Simulation summary

crystal & space group & case & method & remark & surface energy [J/m²] \\
\hline
La4RhPd & P4/mcc, #124 & (101) surface plane, slab thickness = 4.7 Å & r2SCAN & - & 0.71 \\
VO2 & P-1, #2 & (100) surface plane, slab thickness = 9.2 Å & HSE06 & doubtful: it includes the strain energy of another functional's geometry & 0.75 \\
AuGa & P6_3/mmc, #194 & (11-20) surface plane, slab thickness = 5.8 Å & HSE06 & doubtful: it includes the strain energy of another functional's geometry & 0.79 \\
InAl2As3 & Pmn2_1, #31 & (010) surface plane, slab thickness = 12.4 Å & r2SCAN & - & 0.62 \\
Sc4Ru2ZnGa & R-3m, #166 & (11-20) surface plane, slab thickness = 11.4 Å & r2SCAN & - & 1.56 \\
MgZnS2 & I-42d & (110) surface, 9.8 Å film & PET-OMAD-S (machine-learned potential) & - & 0.56 \\
TiMnO4 & I-4m2, #119 & (100) surface plane, slab thickness = 7.4 Å & r2SCAN & - & 0.87 \\
Cu2Sb3 & R-3c, #167 & (10-11) surface plane, slab thickness = 11.2 Å & HSE06 & doubtful: it includes the strain energy of another functional's geometry & 0.47 \\
orthorhombic antiperovskite Ba3SiO & - & (001) surface plane, slab thickness = 7.4 Å & PET-OMat-S (machine-learned potential) & - & 0.27 \\
Pt4Ni & I4/m, #87 & (110) surface plane, slab thickness = 8.6 Å & LDA & doubtful: it includes the strain energy of another functional's geometry & 2.95 \\
Na2CN2 & C2/m, #12 & (100) surface plane, slab thickness = 9.5 Å & PBEsol & - & 0.60 \\
Cu2SiS2Se & Imm2, #44 & (010) surface plane, slab thickness = 22.0 Å & r2SCAN & - & 0.37 \\